Computed values

When the reaction Mg-O-H* + InMe3 → Mg-O-InMe2* + CH4 (next cycle's ligand exchange; following O-H* + MgCp2 → O-Mg(C5H5)* + CpH and then O-Mg(C5H5)* + H2O → O-Mg(OH)* + CpH; the grafted Mg is bonded to two O and one OH of the surface) on α-cristobalite SiO2(101) surface with 4.9 single silanol groups/nm² (A_cell = 1.63 nm²) is calculated with transition-state theory on HSE06-D3(BJ)//r2SCAN+rVV10 (remark: r2SCAN+rVV10 missed its lab check on barriers; the reference surface relaxed to a lower form; the starting fragment isn't quite the equation's), the log10 k for the surface reaction of the adsorbed reactant (k in s⁻¹, 100 °C) is 9.0, the log10 k for the surface reaction of the adsorbed reactant (k in s⁻¹, 200 °C) is 9.9, the log10 k for the surface reaction of the adsorbed reactant (k in s⁻¹, 300 °C) is 10.4 and the log10 k for the surface reaction of the adsorbed reactant (k in s⁻¹, 400 °C) is 10.8.